Simulation summary

GaGeAsSe (space group P3m1) / r2SCAN+rVV10 shifted to the HSE06 gap / ordinary refractive index at 589 nm: 3.57 / refractive index at 589 nm for light polarized along c: 3.42